Relaxed structures from a DFT study of BeSe (F-43m); in tension along [100]

They can include metastable forms, forms that only their symmetry keeps from distorting, and reference structures, such as a clean host or a free molecule. Many lattices were held, and may come from another functional.

The crystal (BeSe), relaxed in r2SCAN with its tensile strain held at 1% and its other strains free:
{"group": "I-4m2", "cell": {"a": 3.644, "c": 5.219}, "sites": [["Be", "2a", 0, 0, 0], ["Se", "2d", 0, 0.5, 0.75]]}

The crystal (BeSe), relaxed in r2SCAN with its tensile strain held at 2.5% and its other strains free:
{"group": "I-4m2", "cell": {"a": 3.629, "c": 5.296}, "sites": [["Be", "2a", 0, 0, 0], ["Se", "2d", 0, 0.5, 0.75]]}

The crystal (BeSe), relaxed in r2SCAN with its tensile strain held at 5% and its other strains free:
{"group": "I-4m2", "cell": {"a": 3.608, "c": 5.426}, "sites": [["Be", "2a", 0, 0, 0], ["Se", "2d", 0, 0.5, 0.75]]}

The crystal (BeSe), relaxed in r2SCAN with its tensile strain held at 7.5% and its other strains free:
{"group": "I-4m2", "cell": {"a": 3.589, "c": 5.555}, "sites": [["Be", "2a", 0, 0, 0], ["Se", "2d", 0, 0.5, 0.75]]}

The crystal (BeSe), relaxed in r2SCAN with its tensile strain held at 10% and its other strains free:
{"group": "I-4m2", "cell": {"a": 3.573, "c": 5.684}, "sites": [["Be", "2a", 0, 0, 0], ["Se", "2d", 0, 0.5, 0.75]]}

The crystal (BeSe), relaxed in r2SCAN with its tensile strain held at 12.5% and its other strains free:
{"group": "I-4m2", "cell": {"a": 3.559, "c": 5.813}, "sites": [["Be", "2a", 0, 0, 0], ["Se", "2d", 0, 0.5, 0.75]]}

The crystal (BeSe), relaxed in r2SCAN with its tensile strain held at 15% and its other strains free:
{"group": "I-4m2", "cell": {"a": 3.547, "c": 5.942}, "sites": [["Be", "2a", 0, 0, 0], ["Se", "2d", 0, 0.5, 0.75]]}

The crystal (BeSe), relaxed in r2SCAN with its tensile strain held at 17.5% and its other strains free:
{"group": "I-4m2", "cell": {"a": 3.537, "c": 6.072}, "sites": [["Be", "2a", 0, 0, 0], ["Se", "2d", 0, 0.5, 0.75]]}

The crystal (BeSe), relaxed in r2SCAN with its tensile strain held at 20% and its other strains free:
{"group": "I-4m2", "cell": {"a": 3.53, "c": 6.201}, "sites": [["Be", "2a", 0, 0, 0], ["Se", "2d", 0, 0.5, 0.75]]}

The crystal (BeSe), relaxed in r2SCAN with its tensile strain held at 22.5% and its other strains free:
{"group": "I-4m2", "cell": {"a": 3.524, "c": 6.33}, "sites": [["Be", "2a", 0, 0, 0], ["Se", "2d", 0, 0.5, 0.75]]}

The crystal (BeSe), relaxed in r2SCAN with its tensile strain held at 25% and its other strains free:
{"group": "I-4m2", "cell": {"a": 3.519, "c": 6.459}, "sites": [["Be", "2a", 0, 0, 0], ["Se", "2d", 0, 0.5, 0.75]]}

The crystal (BeSe), relaxed in r2SCAN with its tensile strain held at 27.5% and its other strains free:
{"group": "I-4m2", "cell": {"a": 3.517, "c": 6.588}, "sites": [["Be", "2a", 0, 0, 0], ["Se", "2d", 0, 0.5, 0.75]]}

The crystal (BeSe), relaxed in r2SCAN with its tensile strain held at 30% and its other strains free:
{"group": "I-4m2", "cell": {"a": 3.514, "c": 6.718}, "sites": [["Be", "2a", 0, 0, 0], ["Se", "2d", 0, 0.5, 0.75]]}

The crystal (BeSe), relaxed in r2SCAN with its tensile strain held at 32.5% and its other strains free:
{"group": "I-4m2", "cell": {"a": 3.515, "c": 6.847}, "sites": [["Be", "2a", 0, 0, 0], ["Se", "2d", 0, 0.5, 0.75]]}

The crystal (BeSe), relaxed in r2SCAN with its tensile strain held at 35% and its other strains free:
{"group": "I-4m2", "cell": {"a": 3.516, "c": 6.976}, "sites": [["Be", "2a", 0, 0, 0], ["Se", "2d", 0, 0.5, 0.75]]}

The crystal (BeSe), relaxed in r2SCAN with its tensile strain held at 37.5% and its other strains free:
{"group": "I-4m2", "cell": {"a": 3.519, "c": 7.105}, "sites": [["Be", "2a", 0, 0, 0], ["Se", "2d", 0, 0.5, 0.75]]}

The crystal (BeSe), relaxed in r2SCAN with its tensile strain held at 40% and its other strains free:
{"group": "I-4m2", "cell": {"a": 3.524, "c": 7.234}, "sites": [["Be", "2a", 0, 0, 0], ["Se", "2d", 0, 0.5, 0.75]]}

The crystal (BeSe), relaxed in r2SCAN with its tensile strain held at 42.5% and its other strains free:
{"group": "I-4m2", "cell": {"a": 3.529, "c": 7.363}, "sites": [["Be", "2a", 0, 0, 0], ["Se", "2d", 0, 0.5, 0.75]]}

The crystal (BeSe), relaxed in r2SCAN with its tensile strain held at 45% and its other strains free:
{"group": "I-4m2", "cell": {"a": 3.534, "c": 7.493}, "sites": [["Be", "2a", 0, 0, 0], ["Se", "2d", 0, 0.5, 0.75]]}

The crystal (BeSe), relaxed in r2SCAN with its tensile strain held at 47.5% and its other strains free:
{"group": "I-4m2", "cell": {"a": 3.539, "c": 7.622}, "sites": [["Be", "2a", 0, 0, 0], ["Se", "2d", 0, 0.5, 0.75]]}

The crystal (BeSe), relaxed in r2SCAN with its tensile strain held at 52.5% and its other strains free:
{"group": "I-4m2", "cell": {"a": 3.547, "c": 7.88}, "sites": [["Be", "2a", 0, 0, 0], ["Se", "2d", 0, 0.5, 0.75]]}

The crystal (BeSe), relaxed in r2SCAN with its tensile strain held at 55% and its other strains free:
{"group": "I-4m2", "cell": {"a": 3.548, "c": 8.009}, "sites": [["Be", "2a", 0, 0, 0], ["Se", "2d", 0, 0.5, 0.75]]}

The crystal (BeSe), relaxed in r2SCAN with its tensile strain held at 57.5% and its other strains free:
{"group": "I-4m2", "cell": {"a": 3.549, "c": 8.139}, "sites": [["Be", "2a", 0, 0, 0], ["Se", "2d", 0, 0.5, 0.75]]}

The crystal (BeSe), relaxed in r2SCAN with its tensile strain held at 50% and its other strains free:
{"group": "I-4m2", "cell": {"a": 3.543, "c": 7.751}, "sites": [["Be", "2a", 0, 0, 0], ["Se", "2d", 0, 0.5, 0.75]]}

The crystal (BeSe), relaxed in PBEsol with its tensile strain held at 1% and its other strains free:
{"group": "I-4m2", "cell": {"a": 3.621, "c": 5.186}, "sites": [["Be", "2a", 0, 0, 0], ["Se", "2d", 0, 0.5, 0.75]]}

The crystal (BeSe), relaxed in PBEsol with its tensile strain held at 2.5% and its other strains free:
{"group": "I-4m2", "cell": {"a": 3.606, "c": 5.263}, "sites": [["Be", "2a", 0, 0, 0], ["Se", "2d", 0, 0.5, 0.75]]}

The crystal (BeSe), relaxed in PBEsol with its tensile strain held at 5% and its other strains free:
{"group": "I-4m2", "cell": {"a": 3.584, "c": 5.392}, "sites": [["Be", "2a", 0, 0, 0], ["Se", "2d", 0, 0.5, 0.75]]}

The crystal (BeSe), relaxed in PBEsol with its tensile strain held at 7.5% and its other strains free:
{"group": "I-4m2", "cell": {"a": 3.564, "c": 5.52}, "sites": [["Be", "2a", 0, 0, 0], ["Se", "2d", 0, 0.5, 0.75]]}

The crystal (BeSe), relaxed in PBEsol with its tensile strain held at 10% and its other strains free:
{"group": "I-4m2", "cell": {"a": 3.547, "c": 5.648}, "sites": [["Be", "2a", 0, 0, 0], ["Se", "2d", 0, 0.5, 0.75]]}

The crystal (BeSe), relaxed in PBEsol with its tensile strain held at 12.5% and its other strains free:
{"group": "I-4m2", "cell": {"a": 3.532, "c": 5.777}, "sites": [["Be", "2a", 0, 0, 0], ["Se", "2d", 0, 0.5, 0.75]]}

The crystal (BeSe), relaxed in PBEsol with its tensile strain held at 15% and its other strains free:
{"group": "I-4m2", "cell": {"a": 3.52, "c": 5.905}, "sites": [["Be", "2a", 0, 0, 0], ["Se", "2d", 0, 0.5, 0.75]]}

The crystal (BeSe), relaxed in PBEsol with its tensile strain held at 17.5% and its other strains free:
{"group": "I-4m2", "cell": {"a": 3.509, "c": 6.034}, "sites": [["Be", "2a", 0, 0, 0], ["Se", "2d", 0, 0.5, 0.75]]}

The crystal (BeSe), relaxed in PBEsol with its tensile strain held at 20% and its other strains free:
{"group": "I-4m2", "cell": {"a": 3.501, "c": 6.162}, "sites": [["Be", "2a", 0, 0, 0], ["Se", "2d", 0, 0.5, 0.75]]}

The crystal (BeSe), relaxed in PBEsol with its tensile strain held at 22.5% and its other strains free:
{"group": "I-4m2", "cell": {"a": 3.494, "c": 6.29}, "sites": [["Be", "2a", 0, 0, 0], ["Se", "2d", 0, 0.5, 0.75]]}

The crystal (BeSe), relaxed in PBEsol with its tensile strain held at 25% and its other strains free:
{"group": "I-4m2", "cell": {"a": 3.489, "c": 6.419}, "sites": [["Be", "2a", 0, 0, 0], ["Se", "2d", 0, 0.5, 0.75]]}

The crystal (BeSe), relaxed in PBEsol with its tensile strain held at 27.5% and its other strains free:
{"group": "I-4m2", "cell": {"a": 3.485, "c": 6.547}, "sites": [["Be", "2a", 0, 0, 0], ["Se", "2d", 0, 0.5, 0.75]]}

The crystal (BeSe), relaxed in PBEsol with its tensile strain held at 30% and its other strains free:
{"group": "I-4m2", "cell": {"a": 3.483, "c": 6.675}, "sites": [["Be", "2a", 0, 0, 0], ["Se", "2d", 0, 0.5, 0.75]]}

The crystal (BeSe), relaxed in PBEsol with its tensile strain held at 32.5% and its other strains free:
{"group": "I-4m2", "cell": {"a": 3.48, "c": 6.804}, "sites": [["Be", "2a", 0, 0, 0], ["Se", "2d", 0, 0.5, 0.75]]}

The crystal (BeSe), relaxed in PBEsol with its tensile strain held at 35% and its other strains free:
{"group": "I-4m2", "cell": {"a": 3.48, "c": 6.932}, "sites": [["Be", "2a", 0, 0, 0], ["Se", "2d", 0, 0.5, 0.75]]}

The crystal (BeSe), relaxed in PBEsol with its tensile strain held at 37.5% and its other strains free:
{"group": "I-4m2", "cell": {"a": 3.482, "c": 7.061}, "sites": [["Be", "2a", 0, 0, 0], ["Se", "2d", 0, 0.5, 0.75]]}

The crystal (BeSe), relaxed in PBEsol with its tensile strain held at 40% and its other strains free:
{"group": "I-4m2", "cell": {"a": 3.483, "c": 7.189}, "sites": [["Be", "2a", 0, 0, 0], ["Se", "2d", 0, 0.5, 0.75]]}

The crystal (BeSe), relaxed in PBEsol with its tensile strain held at 42.5% and its other strains free:
{"group": "I-4m2", "cell": {"a": 3.486, "c": 7.317}, "sites": [["Be", "2a", 0, 0, 0], ["Se", "2d", 0, 0.5, 0.75]]}

The crystal (BeSe), relaxed in PBEsol with its tensile strain held at 45% and its other strains free:
{"group": "I-4m2", "cell": {"a": 3.487, "c": 7.446}, "sites": [["Be", "2a", 0, 0, 0], ["Se", "2d", 0, 0.5, 0.75]]}

The crystal (BeSe), relaxed in PBEsol with its tensile strain held at 50% and its other strains free:
{"group": "I-4m2", "cell": {"a": 3.486, "c": 7.702}, "sites": [["Be", "2a", 0, 0, 0], ["Se", "2d", 0, 0.5, 0.75]]}

The crystal (BeSe), relaxed in PBEsol with its tensile strain held at 52.5% and its other strains free:
{"group": "I-4m2", "cell": {"a": 3.468, "c": 7.831}, "sites": [["Be", "2a", 0, 0, 0], ["Se", "2d", 0, 0.5, 0.75]]}

The crystal (BeSe), relaxed in PBEsol with its tensile strain held at 55% and its other strains free:
{"group": "I-4m2", "cell": {"a": 3.433, "c": 7.959}, "sites": [["Be", "2a", 0, 0, 0], ["Se", "2d", 0, 0.5, 0.75]]}

The crystal (BeSe), relaxed in PBEsol with its tensile strain held at 47.5% and its other strains free:
{"group": "I-4m2", "cell": {"a": 3.486, "c": 7.574}, "sites": [["Be", "2a", 0, 0, 0], ["Se", "2d", 0, 0.5, 0.75]]}

The crystal (BeSe), relaxed in RPBE with its tensile strain held at 1% and its other strains free:
{"group": "I-4m2", "cell": {"a": 3.686, "c": 5.279}, "sites": [["Be", "2a", 0, 0, 0], ["Se", "2d", 0, 0.5, 0.75]]}

The crystal (BeSe), relaxed in RPBE with its tensile strain held at 2.5% and its other strains free:
{"group": "I-4m2", "cell": {"a": 3.672, "c": 5.358}, "sites": [["Be", "2a", 0, 0, 0], ["Se", "2d", 0, 0.5, 0.75]]}

The crystal (BeSe), relaxed in RPBE with its tensile strain held at 5% and its other strains free:
{"group": "I-4m2", "cell": {"a": 3.652, "c": 5.488}, "sites": [["Be", "2a", 0, 0, 0], ["Se", "2d", 0, 0.5, 0.75]]}

The crystal (BeSe), relaxed in RPBE with its tensile strain held at 7.5% and its other strains free:
{"group": "I-4m2", "cell": {"a": 3.634, "c": 5.619}, "sites": [["Be", "2a", 0, 0, 0], ["Se", "2d", 0, 0.5, 0.75]]}

The crystal (BeSe), relaxed in RPBE with its tensile strain held at 10% and its other strains free:
{"group": "I-4m2", "cell": {"a": 3.618, "c": 5.75}, "sites": [["Be", "2a", 0, 0, 0], ["Se", "2d", 0, 0.5, 0.75]]}

The crystal (BeSe), relaxed in RPBE with its tensile strain held at 12.5% and its other strains free:
{"group": "I-4m2", "cell": {"a": 3.605, "c": 5.88}, "sites": [["Be", "2a", 0, 0, 0], ["Se", "2d", 0, 0.5, 0.75]]}

The crystal (BeSe), relaxed in RPBE with its tensile strain held at 15% and its other strains free:
{"group": "I-4m2", "cell": {"a": 3.594, "c": 6.011}, "sites": [["Be", "2a", 0, 0, 0], ["Se", "2d", 0, 0.5, 0.75]]}

The crystal (BeSe), relaxed in RPBE with its tensile strain held at 17.5% and its other strains free:
{"group": "I-4m2", "cell": {"a": 3.585, "c": 6.142}, "sites": [["Be", "2a", 0, 0, 0], ["Se", "2d", 0, 0.5, 0.75]]}

The crystal (BeSe), relaxed in RPBE with its tensile strain held at 20% and its other strains free:
{"group": "I-4m2", "cell": {"a": 3.578, "c": 6.272}, "sites": [["Be", "2a", 0, 0, 0], ["Se", "2d", 0, 0.5, 0.75]]}

The crystal (BeSe), relaxed in RPBE with its tensile strain held at 22.5% and its other strains free:
{"group": "I-4m2", "cell": {"a": 3.573, "c": 6.403}, "sites": [["Be", "2a", 0, 0, 0], ["Se", "2d", 0, 0.5, 0.75]]}

The crystal (BeSe), relaxed in RPBE with its tensile strain held at 25% and its other strains free:
{"group": "I-4m2", "cell": {"a": 3.569, "c": 6.534}, "sites": [["Be", "2a", 0, 0, 0], ["Se", "2d", 0, 0.5, 0.75]]}

The crystal (BeSe), relaxed in RPBE with its tensile strain held at 27.5% and its other strains free:
{"group": "I-4m2", "cell": {"a": 3.567, "c": 6.664}, "sites": [["Be", "2a", 0, 0, 0], ["Se", "2d", 0, 0.5, 0.75]]}

The crystal (BeSe), relaxed in RPBE with its tensile strain held at 30% and its other strains free:
{"group": "I-4m2", "cell": {"a": 3.565, "c": 6.795}, "sites": [["Be", "2a", 0, 0, 0], ["Se", "2d", 0, 0.5, 0.75]]}

The crystal (BeSe), relaxed in RPBE with its tensile strain held at 32.5% and its other strains free:
{"group": "I-4m2", "cell": {"a": 3.566, "c": 6.926}, "sites": [["Be", "2a", 0, 0, 0], ["Se", "2d", 0, 0.5, 0.75]]}

The crystal (BeSe), relaxed in RPBE with its tensile strain held at 35% and its other strains free:
{"group": "I-4m2", "cell": {"a": 3.568, "c": 7.056}, "sites": [["Be", "2a", 0, 0, 0], ["Se", "2d", 0, 0.5, 0.75]]}

The crystal (BeSe), relaxed in RPBE with its tensile strain held at 37.5% and its other strains free:
{"group": "I-4m2", "cell": {"a": 3.571, "c": 7.187}, "sites": [["Be", "2a", 0, 0, 0], ["Se", "2d", 0, 0.5, 0.75]]}

The crystal (BeSe), relaxed in RPBE with its tensile strain held at 40% and its other strains free:
{"group": "I-4m2", "cell": {"a": 3.576, "c": 7.318}, "sites": [["Be", "2a", 0, 0, 0], ["Se", "2d", 0, 0.5, 0.75]]}

The crystal (BeSe), relaxed in RPBE with its tensile strain held at 42.5% and its other strains free:
{"group": "I-4m2", "cell": {"a": 3.58, "c": 7.448}, "sites": [["Be", "2a", 0, 0, 0], ["Se", "2d", 0, 0.5, 0.75]]}

The crystal (BeSe), relaxed in RPBE with its tensile strain held at 45% and its other strains free:
{"group": "I-4m2", "cell": {"a": 3.584, "c": 7.579}, "sites": [["Be", "2a", 0, 0, 0], ["Se", "2d", 0, 0.5, 0.75]]}

The crystal (BeSe), relaxed in RPBE with its tensile strain held at 47.5% and its other strains free:
{"group": "I-4m2", "cell": {"a": 3.588, "c": 7.71}, "sites": [["Be", "2a", 0, 0, 0], ["Se", "2d", 0, 0.5, 0.75]]}

The crystal (BeSe), relaxed in RPBE with its tensile strain held at 52.5% and its other strains free:
{"group": "I-4m2", "cell": {"a": 3.592, "c": 7.971}, "sites": [["Be", "2a", 0, 0, 0], ["Se", "2d", 0, 0.5, 0.75]]}

The crystal (BeSe), relaxed in RPBE with its tensile strain held at 55% and its other strains free:
{"group": "I-4m2", "cell": {"a": 3.592, "c": 8.102}, "sites": [["Be", "2a", 0, 0, 0], ["Se", "2d", 0, 0.5, 0.75]]}

The crystal (BeSe), relaxed in RPBE with its tensile strain held at 57.5% and its other strains free:
{"group": "I-4m2", "cell": {"a": 3.575, "c": 8.233}, "sites": [["Be", "2a", 0, 0, 0], ["Se", "2d", 0, 0.5, 0.75]]}

The crystal (BeSe), relaxed in RPBE with its tensile strain held at 50% and its other strains free:
{"group": "I-4m2", "cell": {"a": 3.59, "c": 7.841}, "sites": [["Be", "2a", 0, 0, 0], ["Se", "2d", 0, 0.5, 0.75]]}
